First-principles data

## PdAu4Ag4 (space group I4/mmm), (001) surface, 6.0 Å film
DFT (r2SCAN) results
work function: 4.67 eV

## wolframite-type MgMoO4 (space group P2/c), Ga atom occupying a Mo lattice site (GaMo), 1 out of 4
hybrid DFT (HSE06) results
remark: doubtful: the k-mesh, or the interpolation on it, may be too coarse
theoretical energy separation between the highest filled and lowest empty states: 0.223 eV

## TiIrCuAl (space group F-43m)
DFT (PBEsol) results
near-Fermi-level density of states (DOS, window half-width ≈ 0.2 eV): 0.830 states/eV per atom
mean Fermi velocity ⟨v_F⟩: 2.727 10⁵ m/s
G_VRH: 57.34 GPa
Young's modulus E in the Hill approximation: 156.7 GPa
C11: 223.5 GPa
C12: 180.8 GPa

## Sc2TiB6 (10-10) surface (space group P6/mmm), 4.6 Å thick layer
MACE-MPA-0 (machine-learned potential) results
E_surf: 2.49 J/m2

## AgNCO (space group P21/m), W atom occupying an Ag lattice site (WAg), 1 out of 8
TM results
net spin magnetic moment per cell: 5 μ_B
max. atomic spin moment m_s: 3.076 μ_B

## Zr2V3Al (space group R-3m), Sn substituting for Al, 1 in 4
DFT (r2SCAN) results
near-Fermi-level density of states (DOS, window half-width ≈ 0.4 eV): 1.459 states/eV per atom

## BaYCu2Ge2 (space group P-3m1), neutral Ge vacancy (VGe), 24 atoms per supercell, pure elements as reference
DFT (r2SCAN) results
formation enthalpy: 2.29 eV

## Fe4CoSi, (101) slab, ~11 Å thick, indexed on the ordered crystal's axes, outermost Fe replaced by Ni
hybrid DFT (HSE06) results
near-Fermi-level density of states (DOS, window half-width ≈ 0.2 eV): 0.238 states/eV per atom
spin polarisation of the electronic states near the Fermi level: -13.61 %
max. atomic spin moment m_s: 3.143 μ_B

## Ti9In3O2 (space group P-3m1), neutral O vacancy, 28-atom cell
hybrid DFT (HSE06) results
near-Fermi-level density of states (DOS, window half-width ≈ 0.4 eV): 0.632 states/eV per atom

## Ba2VPO7 (space group Cm), neutral O vacancy (Vac_O) (site 2 of 5), 33-atom simulation cell
hybrid DFT (HSE06) results
mean radial shift ⟨Δr⟩ of the defect's first neighbours (negative if inward): -0.367 Å
greatest distance moved by any host atom: 0.384 Å

## YbPb3, (111) film, about 8 Å thick, with Sn for the outermost Pb
DFT (r2SCAN) results
work function: 3.85 eV

## CoCrP2 (space group Pmc21), (110) surface, 8.2 Å film
v2-sregTM results
total magnetic moment per atom: 0.53 Bohr magnetons per atom

## TiTaO4 (space group P21/c), neutral O vacancy (VO) (next to 1 Ta and 2 Ti), 36 atoms per supercell, pure elements as reference
DFT (PBEsol) results
remark: doubtful
formation enthalpy: 5.88 eV

## Ga3AlAsSb3 (space group P1), neutral Sb vacancy (site 2 of 3), 32-atom cell, from the pure elements
BEEF-vdW results
remark: doubtful: it includes the strain energy of another functional's geometry
formation enthalpy: 2.17 eV

## Mo5Ag (110) surface (space group C2/m), 7.7 Å thick layer
DFT-LDA results
near-Fermi-level density of states (DOS, window half-width ≈ 0.2 eV): 0.877 states/eV per atom

## Hf3Pt2PdZnIn2, (010) film, about 13 Å thick ({10-10} on the underlying hexagonal axes), with Tl for the outermost In
hybrid DFT (HSE06) results
work function: 4.20 eV

## PdNi4, (100) slab, t_film ≈ 7 Å, surface ∥ parent {211}_cubic, outermost Ni → Fe
WC results
work function: 4.23 eV

## NbWMn4 (space group P-3m1), (10-10) surface, 12.2 Å film
DFT (r2SCAN) results
remark: doubtful: it includes the strain energy of another functional's geometry
E_surf: 3.38 J/m2

## LaRh2B2N (space group I4/mmm), (100) surface, 3.9 Å film
DFT (PBEsol) results
E_surf: 2.05 J/m2

## CoMnO3 (space group R-3), Fe atom occupying a Mn lattice site (FeMn), 1 out of 8
DFT (r2SCAN) results
cell parameter a: 4.915 Å
cell length c: 13.62 Å
avg. dopant–NN distance (6 neighbors): 1.993 Å
per-atom volume change ΔV/V_0: 0.322 %

## IrSn2Pb2 (space group Pnc2)
DFT (r2SCAN) results
enthalpy of formation: -0.06 eV per atom

## AgTeSe4 (110) surface (space group P2/c), 11.9 Å thick layer
hybrid DFT (HSE06) results
work function: 5.15 eV

## Li2YScSe4 (space group P2/m), neutral Li-on-Y antisite defect (LiY), 32 atoms per supercell, pure elements as reference
DFT-LDA results
remark: doubtful: it includes the strain energy of another functional's geometry
formation enthalpy: 4.80 eV

## Ni5Si (space group Cmmm), neutral N at an interstitial site (N_i), 36-atom simulation cell
hybrid DFT (HSE06) results
near-Fermi-level density of states (DOS, window half-width ≈ 0.4 eV): 0.272 states/eV per atom
spin polarisation of the electronic states near the Fermi level: -1.14 %
max. atomic spin moment m_s: 0.831 μ_B

## TaW2Mo4 (space group I4mm)
rev-vdW-DF2 results
near-Fermi-level density of states (DOS, window half-width ≈ 0.4 eV): 0.483 states/eV per atom

## MgCu2GeO4 (space group I-4)
vdW-DF-C09 results
enthalpy of formation: -1.41 eV per atom

## Pb2SSe (space group P4/nmm), neutral Se-on-S antisite defect (SeS), 32 atoms per supercell, pure elements as reference
rMS-RPBEl results
remark: doubtful: it includes the strain energy of another functional's geometry
formation enthalpy: -0.07 eV

## Zr4AuN3 (space group P63/mmc), C atom occupying a N lattice site (CN) (site 2 of 2), 1 out of 18
DFT (r2SCAN) results
near-Fermi-level density of states (DOS, window half-width ≈ 0.4 eV): 0.395 states/eV per atom

## Ge3Si2C (11-20) surface (space group P3m1), 3.7 Å thick layer
r²SCAN+rVV10 results
E_vac − E_VBM: 5.06 eV

## GaAl4N2As3 (space group R3m)
vdW-DF3-opt2 results
remark: doubtful: it includes the strain energy of another functional's geometry
enthalpy of formation: -0.41 eV per atom

## TaB2 (space group P-3m1), Lu atom occupying a Ta lattice site (LuTa), 1 out of 18
DFT (r2SCAN) results
remark: doubtful
substitution energy E_sub: -1.22 eV

## Mn3Fe3Ni4 (110) surface (space group P4/mmm), 5.2 Å thick layer
HISS results
theoretical energy gap: 0.00 eV